{"compound": "Cu2Hf3Ru", "space_group": "P4/mmm, no. 123", "method": "DFT (PBEsol)", "DOS near E_F (about ±0.4 eV) [states/eV per atom]": 0.829}
{"compound": "EuNiSi2", "space_group": "Cmcm, no. 63", "method": "DFT (PBEsol)", "remark": "not the ground state", "DOS near E_F (about ±0.4 eV) [states/eV per atom]": 1.851, "spin polarization near E_F [%]": 77.01, "largest on-site spin moment [μ_B]": 6.579}
{"compound": "Nb5PdSe8", "space_group": "P1, no. 1", "system": "pair in the close arrangement", "method": "r2SCAN meta-GGA", "DOS near E_F (about ±0.4 eV) [states/eV per atom]": 0.459, "defect–defect interaction energy (negative if attractive) [eV]": 0.280}
{"compound": "MgPt8", "space_group": "I4/mmm, no. 139", "system": "Cu at the Pt position (next to 1 Mg and 11 Pt), 1 in every 24 substituted", "method": "r2SCAN+rVV10", "DOS near E_F (about ±0.4 eV) [states/eV per atom]": 0.931}
{"compound": "Zr4NbC5", "space_group": "R-3m", "system": "neutral Zr vacancy (site 1 of 2), 30-atom cell", "method": "HSE06 hybrid DFT", "DOS near E_F (about ±0.4 eV) [states/eV per atom]": 0.188}
{"compound": "Sc2BiS", "space_group": "C2/m", "method": "DFT (PBEsol)", "DOS near E_F (about ±0.4 eV) [states/eV per atom]": 0.597}
{"compound": "PtRu2Sc3", "space_group": "P-3m1, no. 164", "system": "neutral Ru-on-Sc antisite (next to 4 Pt and 4 Ru), 36 atoms per supercell", "method": "r2SCAN-L", "DOS near E_F (about ±0.4 eV) [states/eV per atom]": 0.477}
{"compound": "TaNb2Mo3", "space_group": "Cmmm", "system": "Hf substituting for Mo (next to 4 Mo and 4 Nb), 1 in 12", "method": "DFT (PBEsol)", "DOS near E_F (about ±0.4 eV) [states/eV per atom]": 0.840}
{"compound": "Hf2MoPd", "space_group": "P4/mmm", "system": "W substituting for Mo, 1 in 8", "method": "MGGAC", "DOS near E_F (about ±0.4 eV) [states/eV per atom]": 0.644}
{"compound": "ordered Ba0.5Sr0.5", "space_group": "P63/mmc, no. 194", "method": "mBEEF", "DOS near E_F (about ±0.4 eV) [states/eV per atom]": 1.406}
{"compound": "AlCo5MoNb", "space_group": "Amm2, no. 38", "method": "DFT (PBEsol)", "DOS near E_F (about ±0.4 eV) [states/eV per atom]": 0.869}
{"compound": "Sc2ZnAl2", "space_group": "P4/mbm", "system": "Sn substituting for Al, 1 in 16", "method": "HSE06 hybrid DFT", "DOS near E_F (about ±0.4 eV) [states/eV per atom]": 0.362}
{"compound": "ScTiVIr2", "space_group": "I-4m2", "method": "WC", "DOS near E_F (about ±0.4 eV) [states/eV per atom]": 0.831}
{"compound": "AgCu3Sb4Sr2", "space_group": "P-4m2, no. 115", "system": "neutral Cu-on-Sb antisite (site 3 of 3), 40 atoms per supercell", "method": "HSE06 hybrid DFT", "DOS near E_F (about ±0.4 eV) [states/eV per atom]": 0.230}
{"compound": "CaPt7Sb2P2", "space_group": "I4/mmm", "method": "HSE06 hybrid DFT", "DOS near E_F (about ±0.4 eV) [states/eV per atom]": 0.299}
{"compound": "CSi3Sn", "space_group": "R3m, no. 160", "system": "neutral vacant Si site (site 6 of 6), 40 atoms per supercell", "method": "HSE03", "DOS near E_F (about ±0.4 eV) [states/eV per atom]": 0.119}